Calculated properties

HISS predicts that a (010) slab of AlCdCuTe$_3$ (space group Cm) (film 8.7 angstroms in thickness) has a calculated band gap of 2.4 eV.
HSE gives a (110) slab of AlCoIrHf (space group F$\bar{4}$3m) (film 8.7 angstroms in thickness) a calculated band gap of 0.0 eV.
HSE gives a (10$\bar{1}$0) slab of Ga$_2$Au$_2$MgSr (space group P$\bar{3}$m1) (film 3.9 angstroms in thickness) a calculated band gap of 0.0 eV.
r2SCAN0 predicts that Pd2SnPbF12 (space group R-3m) has a calculated band gap of 3.8 eV.
HSE predicts that the (010) surface of CsGeTaS5 (space group P-1) (13.2 Å film) has a calculated band gap of 2.1 eV. In experiments on bulk CsGeTaS5 (triclinic), the band gap is 1.99 eV.
HISS gives the (100) surface of TiMoVO6 (space group P42nm) (7.0 Å film) a calculated band gap of 1.8 eV.
HSE gives a (10$\bar{1}$0) slab of CoKCl$_3$ (space group P6$_3$/mmc) (film 17.7 angstroms in thickness) a calculated band gap of 4.0 eV.
HSE gives a (100) slab of MoAgLiO$_4$ (space group I$\bar{4}$) (film 12.6 angstroms in thickness) a calculated band gap of 4.4 eV.
HSE gives a (001) slab of Au$_5$Pd$_4$Sc (space group P$\bar{1}$) (film 18.2 angstroms in thickness) a calculated band gap of 0.0 eV.
HSE gives a (100) slab of AlGaPd (space group I4mm) (film 8.3 angstroms in thickness) a calculated band gap of 0.0 eV.
GGA-PBEsol gives Fe2Nb2O7 (space group C2/m) a calculated band gap of 0.2 eV.
GGA-PBEsol gives Si$_6$CSn$_4$Ge (space group P1) a calculated band gap of 0.0 eV.
r²SCAN predicts that the (001) surface of Hf6CuZn5 (space group Immm) (6.9 Å film) has a calculated band gap of 0.0 eV.
r²SCAN gives a (111) slab of Ga$_2$Mg$_6$N (space group Fm$\bar{3}$m) (film 5.0 angstroms in thickness) a calculated band gap of 0.0 eV.
GGA-PBEsol predicts that a (0001) film of BaPb3 (about 14 Å thick, with Sn for the outermost Pb) has a calculated band gap of 0.0 eV.
HSE predicts that Sc3Ga4Ge2 (space group P-62m) has a calculated band gap of 0.0 eV.
HSE predicts that Zr$_2$Ti$_5$HfO$_2$ (space group I4/mmm) has a calculated band gap of 0.0 eV.
mBEEF predicts that Y3Cu2 (space group Cmmm) has a calculated band gap of 0.0 eV.
HSE03 gives Ta2MoSi2 (space group P4/mbm) a calculated band gap of 0.0 eV.
HSE gives Ir2CoPt (space group P4mm) a calculated band gap of 0.0 eV.
HSE predicts that a (100) slab of CaBa$_2$B$_2$S$_6$ (space group C2/m) (film 14.9 angstroms in thickness) has a calculated band gap of 3.1 eV.
PBEsol+DMFT predicts that cobalt aluminide (CoAl) (space group P3m1) has a calculated band gap of 0.0 eV. Measurements on CoAl (Pm-3m) find a band gap of 0 eV (metallic, no gap).
WC gives a (100) slab of Sr$_3$AsBi (space group Pmmn) (film 9.6 angstroms in thickness) a calculated band gap of 0.4 eV.
HSE gives a (10$\bar{1}$0) slab of In$_3$Rh$_2$Sc$_3$ (space group P$\bar{6}$2m) (film 6.4 angstroms in thickness) a calculated band gap of 0.0 eV.
HSE12+SOC gives a (101) slab of PtCoZr$_4$ (space group P4/mcc) (film 8.3 angstroms in thickness) a calculated band gap of 0.0 eV.
HSEsol predicts that GaZnCuS$_3$ (space group Cm) has a calculated band gap of 1.8 eV.
GGA-PBEsol gives a (100) slab of CuMgBaAs$_2$ (space group I$\bar{4}$m2) (film 8.4 angstroms in thickness) a calculated band gap of 0.0 eV.
HISS predicts that CdAs2 (space group P41212) has a calculated band gap of 1.8 eV. When CdAs2 (I4122) is measured, the band gap is 1.0 eV (298 K).
HSE predicts that a (110) slab of GaCuLaCa (space group F$\bar{4}$3m) (film 5.1 angstroms in thickness) has a calculated band gap of 0.0 eV.
r2SCAN+rVV10 gives a (110) slab of ordered Si$_{0.5}$Ge$_{0.25}$Sn$_{0.25}$ (space group Fmm2) (film thickness: 13.0 Å, termination: H) a calculated band gap of 0.7 eV.
HISS+SOC predicts that the (100) surface of Pb3Sn2S4Se (space group I4mm) (8.3 Å film) (remark: doubtful: the cells may differ in a second way, such as a distortion that only some of them made, so their differences needn't come from the stated change) has a calculated band gap of 1.3 eV.
HISS predicts that a (110) slab of XA-type CoFe$_2$Si (film 5.9 angstroms in thickness) has a calculated band gap of 0.0 eV.